{"compound": "3C-carborundum", "system": "sulfur substituting for carbon (S_{C})", "method": "DD-RSH-CAM", "remark": "this charge state isn't settled", "minimum S–Si interatomic distance in charge state +1 [angstrom]": 2.19, "S displacement from the ideal lattice site, charge state +1 [angstrom]": 0.01}
{"compound": "sinoite (disilicon dinitride oxide)", "system": "sulfur substituting for nitrogen (S_{N})", "method": "DFT-r2SCAN", "minimum S–Si interatomic distance in charge state -1 [angstrom]": 2.06, "S displacement from the ideal lattice site, charge state -1 [angstrom]": 2.00, "minimum S–Si interatomic distance in charge state -2 [angstrom]": 2.23, "S displacement from the ideal lattice site, charge state -2 [angstrom]": 1.80, "minimum S–Si interatomic distance in charge state -3 [angstrom]": 2.26, "S displacement from the ideal lattice site, charge state -3 [angstrom]": 2.11}
{"compound": "α-Si3N4", "space_group": "P31c", "system": "S on N's site, on the 6c site with 3 Si neighbours at a mean 1.73 Å", "method": "DFT-r2SCAN", "remark": "this charge state isn't settled", "minimum S–Si interatomic distance in charge state +1 [angstrom]": 2.08, "S displacement from the ideal lattice site, charge state +1 [angstrom]": 0.47, "minimum S–Si interatomic distance in charge state 0 [angstrom]": 2.07, "S displacement from the ideal lattice site, charge state 0 [angstrom]": 0.95, "minimum S–Si interatomic distance in charge state -1 [angstrom]": 2.05, "S displacement from the ideal lattice site, charge state -1 [angstrom]": 0.36}